Calculated properties

| formula | system | theory | remark | log10 of the equilibrium fractional coverage by the intact molecule, ignoring reactions (250 °C) |
|---|---|---|---|---|
| methylated amorphous SiO2 (a model of SiOCH), with 2.8 Si-CH3 and 1.4 OH per nm² | tricarbonyl(1,3-cyclohexadiene)ruthenium adsorbed on a full inhibitor layer of (dimethylamino)trimethylsilane (bound by SiMe3(NMe2) + H* → SiC3H9* + C2H7N; 0.7 per nm²), 1.45 nm² cell, gas at 10 Pa | transition-state theory on rev-vdW-DF2//r2SCAN+rVV10 | not checked against measurements; one patch of a glass that a learned potential made; the slab may have a lower form; with estimated vibrations | -9.4 |